DFT results

Compound	Symmetry	Method	Remark	Magnetization M [μB per atom]
Cs3Cd2Cl7	I4/mmm	r2SCAN+rVV10	-	0.00
rhombohedral calcium copper aluminum arsenide Ca<sub>3</sub>Cu<sub>2</sub>Al<sub>2</sub>As<sub>4</sub>	R-3m	r2SCAN+rVV10	-	0.00
wolframite-type MgMoO<sub>4</sub>	-	HSE06	-	0.00
tetragonal lithium cobalt phosphide LiCo<sub>2</sub>P<sub>2</sub>	I4/mmm	r2SCAN	the magnetic order is undecided	0.06
monoclinic Na2 O3 Te1	Cc	r2SCAN+rVV10	-	0.00
cubic rubidium hafnium fluoride Rb<sub>2</sub>HfF<sub>6</sub>	Fm-3m	r2SCAN	-	0.00
tetragonal beryllium sulfide BeS<sub>2</sub>	I-42d	r2SCAN	-	0.00
monoclinic Br4 O1 V2	C2/m	r2SCAN+rVV10	-	0.00
cubic ytterbium palladium germanide Yb<sub>4</sub>Pd<sub>7</sub>Ge<sub>6</sub>	Im-3m	r2SCAN	the magnetic order is undecided	0.05
monoclinic calcium magnesium zirconium nitride CaMgZr<sub>2</sub>N<sub>4</sub>	P2/m	r2SCAN	-	0.00
monoclinic indium gallium sulfide InGaS<sub>2</sub>	Cm	r2SCAN+rVV10	-	0.00
Li6PCl3	C2/m	r2SCAN	-	0.00
monoclinic As2 Ca1 O7 Sr1	C2	r2SCAN+rVV10	-	0.00
monoclinic iron indium oxide Fe<sub>2</sub>InO<sub>4</sub>	C2/m	r2SCAN	-	0.00
Ba2GeS4	Pnma	r2SCAN+rVV10	-	0.00
Zn3MoN4	Pmn21	r2SCAN	-	0.00